MoO₂I₂* dissociation to MoO₂I* + I* on NH/Mo(321) with 12.6 NH species/nm² (surface cell area 1.11 nm²) was studied in rev-vdW-DF2 (remark: this method missed its lab check on clean surfaces' barriers; it may split as it lands), where its activation energy from the adsorbed reactant equals 0.44 eV.
Within RPBE//rev-vdW-DF2, the reaction RhH(CO)4* → RhH(CO)3* + CO* on Rh(111) precovered with 7.9 CO per nm² (1.01 nm² cell) (remark: a bond is so stretched that an adsorbate may be little more than its pieces; a ligand is bound by another atom than usual; a pose with a barely broken bond is lower; an adsorbed state may be short-lived; the saddle has no imaginary mode on a rigid slab; the top lies below the separated reactants or products) is found to have an activation energy from the adsorbed reactant of -0.07 eV.
Within r2SCAN ΔSCF on r2SCAN+rVV10 geometries, a surface N atom (bonded to 3 Ti, and to Ga of the adsorbate; level with the adsorbate-free surface's top heavy atom) beside the adsorbed product of the step N-H* + GaMe3 → N-GaMe2* + CH4 on TiN(111) with a complete NH monolayer at the would-be N positions (adsorbed at an areal density of 1.08/nm²) (remark: its lab check passed, but had no case like this; an idealized termination; the product may have lower forms) is found to have a N 1s core-level binding energy relative to EF (calibrated against one experimental peak) of 396.08 eV, a N 1s CLS relative to the substrate component of -1.14 eV, an initial-state contribution to the N 1s core-level shift relative to the substrate peak of -1.17 eV and a relaxation contribution to the N 1s chemical shift with respect to the substrate peak of 0.03 eV.
Within r2SCAN+rVV10 with HSE06 band edges, W on Pb's site in rock-salt PbSe (Fm-3m) (remark: spin-orbit coupling matters here, and is left out; less sure for a partly filled d or f shell; a charge may not be stable; this method missed its lab check) is found to have a transition level ε(4+/3+) measured from the VBM of 0.26 eV, a transition level ε(4+/3+) measured down from the CBM of 0.46 eV, a transition level ε(3+/2+) measured from the VBM of 0.26 eV, a transition level ε(3+/2+) measured down from the CBM of 0.46 eV, a transition level ε(2+/1+) measured from the VBM of 0.40 eV and a transition level ε(2+/1+) measured down from the CBM of 0.32 eV.